Calculated properties

| Compound | System | Theory | ⁶⁷Zn electric quadrupole coupling e²qQ/h [MHz] | Spin-up minus spin-down electron count in the atom's Voronoi cell [electrons] |
|---|---|---|---|---|
| B4 ZnO | V(Zn)-Li(Zn) pair, charge -2, spin 1/2, about C1 symmetry, nucleus: Zn with 4 O at 1.94 to 1.99 Å, 3.48 Å from the atom with the most spin | DD-PBE0 on HSE06 geometries | -7.25 | -0.001 |